Computed values

Compound	Case	Functional	Remark	Result
a 4-atom Re cluster on bare α-Al2O3(0001)	lowest form found, unreacted with the surface	HSE06+D3(BJ)//r²SCAN+rVV10	the same calculation in r2SCAN+rVV10 missed its lab check; the program warned about an electronic state; the flat form isn't level	cluster binding energy per atom vs. separated adatoms on the surface (positive = bound) 2.49 eV; average energy per atom needed to remove all atoms of the cluster from the surface to vacuum as free atoms 4.06 eV; ΔE of fission into supported clusters of size 2 and 2 3.36 eV
a 4-atom Au cluster on TiN(111), with a full layer of O in the places of the next N	lowest form found, unreacted with the surface	r²SCAN+rVV10	this method missed its lab check; rests on an intact structure that is metastable against reacting with the surface; an idealized termination	cluster binding energy per atom vs. separated adatoms on the surface (positive = bound) 1.54 eV; dissociation energy for loss of one atom as an isolated adatom 1.71 eV; formation energy per metal atom (reference: bulk metal) 1.68 eV; average energy per atom needed to remove all atoms of the cluster from the surface to vacuum as free atoms 2.14 eV; ΔE of fission into supported clusters of size 2 and 2 1.57 eV
a 2-atom In cluster on bare tetragonal W2N(001), of the β-Mo2N type	lowest form found, unreacted with the surface	PBEsol	the same calculation in r2SCAN+rVV10 missed its lab check; the surface is metastable, as it has a lower form	cluster binding energy per atom vs. separated adatoms on the surface (positive = bound) -0.17 eV; dissociation energy for loss of one atom as an isolated adatom -0.33 eV; average energy per atom needed to remove all atoms of the cluster from the surface to vacuum as free atoms 3.34 eV
Rh_4 cluster on α-cristobalite SiO2(101) with 4.9 Si-CH3 groups per nm²	most stable cluster geometry obtained, surface reaction not included	PBEsol	the same calculation in r2SCAN+rVV10 missed its lab check; an atom lies within the surface; rests on an intact structure that is metastable against reacting with the surface	cluster binding energy per atom vs. separated adatoms on the surface (positive = bound) 1.20 eV; dissociation energy for loss of one atom as an isolated adatom 2.94 eV
clean MgO(100) surface with an adsorbed Ir_6 cluster	most stable cluster geometry obtained, surface reaction not included	r²SCAN+rVV10	this method missed its lab check; the program warned about an electronic state	cluster binding energy per atom vs. separated adatoms on the surface (positive = bound) 2.74 eV; formation energy per metal atom (reference: bulk metal) 2.76 eV; average energy per atom needed to remove all atoms of the cluster from the surface to vacuum as free atoms 4.82 eV; ΔE of fission into supported clusters of size 4 and 2 4.89 eV; ΔE of fission into supported clusters of size 3 and 3 4.61 eV
a 2-atom Ag cluster on Cu(111)	lowest form found, unreacted with the surface	r²SCAN+rVV10	this method missed its lab check	cluster binding energy per atom vs. separated adatoms on the surface (positive = bound) 0.06 eV; dissociation energy for loss of one atom as an isolated adatom 0.11 eV; formation energy per metal atom (reference: bulk metal) 0.39 eV; average energy per atom needed to remove all atoms of the cluster from the surface to vacuum as free atoms 2.78 eV
4-atom Ni cluster adsorbed on Si(111) whose top Si atoms each carry one CH3	most stable cluster geometry obtained, surface reaction not included	r²SCAN+rVV10	this method missed its lab check; an atom lies within the surface; may include a change of the surface itself; includes the cost of raising sunken adatoms to the surface; the flat form isn't level	cluster binding energy per atom vs. separated adatoms on the surface (positive = bound) -0.10 eV; dissociation energy for loss of one atom as an isolated adatom -0.82 eV
2-atom Co cluster on chlorinated monoclinic HfO2(-111), with 2.3 terminal Cl and 6.9 bridging Cl per nm²	minimum-energy geometry found, adsorbate–surface reaction allowed	PBEsol	the same calculation in r2SCAN+rVV10 missed its lab check; it reacts with the surface, and a lower structure may well be missing	cluster binding energy per atom vs. separated adatoms on the surface (positive = bound) 0.96 eV; formation energy per metal atom (reference: bulk metal) 1.93 eV; average energy per atom needed to remove all atoms of the cluster from the surface to vacuum as free atoms 3.89 eV
Ta(110)-supported Au3 cluster	most stable cluster geometry obtained, surface reaction not included	RPBE	the same calculation in r2SCAN+rVV10 missed its lab check	cluster binding energy per atom vs. separated adatoms on the surface (positive = bound) -0.08 eV; dissociation energy for loss of one atom as an isolated adatom -0.12 eV; formation energy per metal atom (reference: bulk metal) -1.14 eV; average energy per atom needed to remove all atoms of the cluster from the surface to vacuum as free atoms 3.59 eV
Bi2 cluster adsorbed on the bare theta-TaN(0001) surface with Ta termination	most stable cluster geometry obtained, surface reaction not included	r²SCAN+rVV10	this method missed its lab check; the program warned about an electronic state; the slab's magnetism may be an artefact; a cluster changed between flat and heaped in this method	cluster binding energy per atom vs. separated adatoms on the surface (positive = bound) -0.16 eV; dissociation energy for loss of one atom as an isolated adatom -0.32 eV; average energy per atom needed to remove all atoms of the cluster from the surface to vacuum as free atoms 4.52 eV
Ta_5 cluster adsorbed on a freestanding MoS2 monolayer with a top-side S vacancy concentration of 1/16	most stable cluster geometry obtained, surface reaction not included	r²SCAN+rVV10	this method missed its lab check; each separated part has a vacancy of its own; rests on an intact structure that is metastable against reacting with the surface	cluster binding energy per atom vs. separated adatoms on the surface (positive = bound) -0.35 eV; dissociation energy for loss of one atom as an isolated adatom -0.54 eV; ΔE of fission into supported clusters of size 3 and 2 0.72 eV
W(110)-supported Bi6 cluster	most stable cluster geometry obtained, surface reaction not included	PBEsol	the same calculation in r2SCAN+rVV10 missed its lab check	cluster binding energy per atom vs. separated adatoms on the surface (positive = bound) -0.01 eV; dissociation energy for loss of one atom as an isolated adatom 0.22 eV; average energy per atom needed to remove all atoms of the cluster from the surface to vacuum as free atoms 4.64 eV; ΔE of fission into supported clusters of size 3 and 3 0.37 eV
2-atom antimony cluster on the bare (001) face of β-Mo2N	most stable cluster geometry obtained, surface reaction not included	RPBE	the same calculation in r2SCAN+rVV10 missed its lab check	cluster binding energy per atom vs. separated adatoms on the surface (positive = bound) -0.80 eV; dissociation energy for loss of one atom as an isolated adatom -1.60 eV; average energy per atom needed to remove all atoms of the cluster from the surface to vacuum as free atoms 3.03 eV
Ti(0001)-supported Al5 cluster	most stable cluster geometry obtained, surface reaction not included	PBEsol	the same calculation in r2SCAN+rVV10 missed its lab check; a larger cell may hold a lower, longer shape; the program warned about an electronic state; the slab's magnetism may be an artefact	cluster binding energy per atom vs. separated adatoms on the surface (positive = bound) 0.29 eV; dissociation energy for loss of one atom as an isolated adatom 0.48 eV; formation energy per metal atom (reference: bulk metal) -0.40 eV; average energy per atom needed to remove all atoms of the cluster from the surface to vacuum as free atoms 4.21 eV; ΔE of fission into supported clusters of size 3 and 2 0.57 eV
Ag_2/4H-SiC(0001) with each topmost Si atom capped by one H	most stable cluster geometry obtained, surface reaction not included	rev-vdW-DF2	the same calculation in r2SCAN+rVV10 missed its lab check	cluster binding energy per atom vs. separated adatoms on the surface (positive = bound) 0.87 eV; dissociation energy for loss of one atom as an isolated adatom 1.73 eV; formation energy per metal atom (reference: bulk metal) 1.65 eV; average energy per atom needed to remove all atoms of the cluster from the surface to vacuum as free atoms 1.12 eV
a 6-atom Al cluster on bare WC(0001), ending in W	lowest form found, unreacted with the surface	r²SCAN+rVV10	this method missed its lab check; a much lower form may have been missed; a larger cell may hold a lower, longer shape	cluster binding energy per atom vs. separated adatoms on the surface (positive = bound) 1.12 eV; dissociation energy for loss of one atom as an isolated adatom 1.77 eV; formation energy per metal atom (reference: bulk metal) -0.78 eV; average energy per atom needed to remove all atoms of the cluster from the surface to vacuum as free atoms 4.52 eV; ΔE of fission into supported clusters of size 4 and 2 2.01 eV; ΔE of fission into supported clusters of size 3 and 3 1.44 eV
a 2-atom Cu cluster on bare wurtzite ZnO(10-10)	lowest form found, unreacted with the surface	HSE06+D3(BJ)//r²SCAN+rVV10	the same calculation in r2SCAN+rVV10 missed its lab check	cluster binding energy per atom vs. separated adatoms on the surface (positive = bound) 0.58 eV; dissociation energy for loss of one atom as an isolated adatom 1.17 eV; average energy per atom needed to remove all atoms of the cluster from the surface to vacuum as free atoms 2.25 eV
Ru(0001)-supported W5 cluster	most stable cluster geometry obtained, surface reaction not included	PBEsol	the same calculation in r2SCAN+rVV10 missed its lab check	cluster binding energy per atom vs. separated adatoms on the surface (positive = bound) 0.16 eV; dissociation energy for loss of one atom as an isolated adatom 0.56 eV; formation energy per metal atom (reference: bulk metal) 1.33 eV; average energy per atom needed to remove all atoms of the cluster from the surface to vacuum as free atoms 7.81 eV; ΔE of fission into supported clusters of size 3 and 2 0.93 eV
rhodium cluster (n = 5) on a bare alpha-phase MoO3(010) substrate	most stable cluster geometry obtained, surface reaction not included	r²SCAN+rVV10	this method missed its lab check; an atom lies within the surface	cluster binding energy per atom vs. separated adatoms on the surface (positive = bound) 0.38 eV; dissociation energy for loss of one atom as an isolated adatom 0.40 eV; formation energy per metal atom (reference: bulk metal) 1.92 eV; average energy per atom needed to remove all atoms of the cluster from the surface to vacuum as free atoms 3.87 eV; ΔE of fission into supported clusters of size 3 and 2 0.74 eV
Mo_3 on monolayer h-BN	most stable cluster geometry obtained, surface reaction not included	PBEsol	the same calculation in r2SCAN+rVV10 missed its lab check	cluster binding energy per atom vs. separated adatoms on the surface (positive = bound) 2.88 eV; dissociation energy for loss of one atom as an isolated adatom 3.99 eV; formation energy per metal atom (reference: bulk metal) 4.08 eV; average energy per atom needed to remove all atoms of the cluster from the surface to vacuum as free atoms 3.04 eV
Ru_6 cluster on a 1T-HfS2 monolayer	most stable cluster geometry obtained, surface reaction not included	HSE06+D3(BJ)//r²SCAN+rVV10	the same calculation in r2SCAN+rVV10 missed its lab check; a larger cell may hold a lower, longer shape; rests on an intact structure that is metastable against reacting with the surface; the flat form isn't level	cluster binding energy per atom vs. separated adatoms on the surface (positive = bound) -0.16 eV; average energy per atom needed to remove all atoms of the cluster from the surface to vacuum as free atoms 4.09 eV
a 5-atom Cu cluster on bare CoSi2(111), ending in a Si-Co-Si trilayer	lowest form found, unreacted with the surface	RPBE	the same calculation in r2SCAN+rVV10 missed its lab check; a larger cell may hold a lower, longer shape	cluster binding energy per atom vs. separated adatoms on the surface (positive = bound) -0.56 eV; dissociation energy for loss of one atom as an isolated adatom -0.90 eV; formation energy per metal atom (reference: bulk metal) -0.05 eV; average energy per atom needed to remove all atoms of the cluster from the surface to vacuum as free atoms 3.09 eV
clean GaN(10-10) surface with an adsorbed Ru_2 cluster	most stable cluster geometry obtained, surface reaction not included	HSE06+D3(BJ)//r²SCAN+rVV10	the same calculation in r2SCAN+rVV10 missed its lab check	cluster binding energy per atom vs. separated adatoms on the surface (positive = bound) 0.91 eV; dissociation energy for loss of one atom as an isolated adatom 1.81 eV; average energy per atom needed to remove all atoms of the cluster from the surface to vacuum as free atoms 3.67 eV
W_3 cluster on monolayer MoSe2	most stable cluster geometry obtained, surface reaction not included	rev-vdW-DF2	the same calculation in r2SCAN+rVV10 missed its lab check; rests on an intact structure that is metastable against reacting with the surface; the flat form isn't level	cluster binding energy per atom vs. separated adatoms on the surface (positive = bound) 2.67 eV; dissociation energy for loss of one atom as an isolated adatom 4.36 eV; formation energy per metal atom (reference: bulk metal) 4.33 eV; average energy per atom needed to remove all atoms of the cluster from the surface to vacuum as free atoms 4.40 eV